Calculated properties

When YAP (AlO₃Y) is calculated with derived from the RPA on formation and cohesion (on PBEsol's orbitals), the RPA-calculated energy of formation per atom of oxygen is -6.08 eV. When CaO₆Y₂Zr (R3) is calculated with derived from the RPA on formation and cohesion (on PBEsol's orbitals), the RPA-calculated energy of formation per atom of oxygen is -6.10 eV. We ran derived from the RPA on formation and cohesion (on PBEsol's orbitals) on Ba₂O₉SrY₄ (R3) and found that its RPA-calculated energy of formation per atom of oxygen is -6.20 eV. We ran derived from the RPA on formation and cohesion (on PBEsol's orbitals) on cubic BaZrO3 (Pm-3m) and found that its RPA-calculated energy of formation per atom of oxygen is -5.91 eV. When ordered Ba₀.₅Ca₀.₅Ga₂O₄ (Imm2) is calculated with derived from the RPA on formation and cohesion (on PBEsol's orbitals), the RPA-calculated energy of formation per atom of oxygen is -4.32 eV. When SrZrO3 (Pnma) is calculated with derived from the RPA on formation and cohesion (on PBEsol's orbitals), the RPA-calculated energy of formation per atom of oxygen is -5.89 eV. When La₂MgO₆Ti (P2₁/c) is calculated with derived from the RPA on formation and cohesion (on PBEsol's orbitals), the RPA-calculated energy of formation per atom of oxygen is -5.78 eV. We ran derived from the RPA on formation and cohesion (on PBEsol's orbitals) on LaYSc2O6 (Pmc21) and found that its RPA-calculated energy of formation per atom of oxygen is -6.31 eV. We ran derived from the RPA on formation and cohesion (on PBEsol's orbitals) on monoclinic Y2O3 (C2/m) and found that its RPA-calculated energy of formation per atom of oxygen is -6.40 eV. When H-BLaO₃ is calculated with derived from the RPA on formation and cohesion (on PBEsol's orbitals), the RPA-calculated energy of formation per atom of oxygen is -5.43 eV. When CaGeO₅Zr (P1̄) is calculated with derived from the RPA on formation and cohesion (on PBEsol's orbitals), the RPA-calculated energy of formation per atom of oxygen is -4.70 eV.